Simulation summary

According to DFT-r2SCAN, MgTiPdAu in F-43m, #216 has a real permittivity ε′ at 633 nm of -0.90 and an imaginary part of the dielectric function at 633 nm of 14.

According to DFT-r2SCAN, SrIr$_{4}$Ga$_{6}$ in P-6m2, #187 has a real permittivity ε′ at 633 nm of -6.0 and an imaginary part of the dielectric function at 633 nm of 21.

According to DFT-r2SCAN, V$_{3}$Rh$_{2}$ in I4/mmm, #139 has a real permittivity ε′ at 633 nm of -4.9 and an imaginary part of the dielectric function at 633 nm of 38.

At the DFT-r2SCAN level, W8Mn in I4/mmm shows a real permittivity ε′ at 633 nm of -1.6 and an imaginary part of the dielectric function at 633 nm of 24.

According to DFT-r2SCAN, LaNi$_{2}$Au$_{3}$ in P6/mmm, #191 has a real permittivity ε′ at 633 nm of -9.4 and an imaginary part of the dielectric function at 633 nm of 18.

According to DFT-r2SCAN, Nb$_{5}$RhIr$_{4}$ in P4/mmm, #123 has a real permittivity ε′ at 633 nm of 13 and an imaginary part of the dielectric function at 633 nm of 27.

According to r²SCAN+rVV10, Y$_{5}$Bi$_{4}$P in I4/m, #87 has a real permittivity ε′ at 633 nm of 9.3 and an imaginary part of the dielectric function at 633 nm of 12.

According to DFT-r2SCAN, Sc$_{2}$In$_{2}$S in R-3m, #166 has a real permittivity ε′ at 633 nm of -4.7 and an imaginary part of the dielectric function at 633 nm of 15.